First-principles data

* InBP$_{2}$ [R3m, no. 160]: DFT-PBEsol elastic Debye temperature 399.0 K
* indium aluminum antimonide In$_{4}$AlSb$_{5}$ [Cm, no. 8]: PET-OMat-S (machine-learned potential) elastic Debye temperature 194.8 K
* EuBi3 [P4/mmm]: SevenNet-l3i5 (machine-learned potential) elastic Debye temperature 71.88 K
* GaAlAsBi [I2$_{1}$2$_{1}$2$_{1}$, no. 24]: DFT-r2SCAN elastic Debye temperature 267.4 K